According to GW (G0W0 from r2SCAN), AgCNS (C2/c, no. 15) ([100] axis strained uniaxially by -3%) has a computed minimum direct energy gap of 4.167 eV.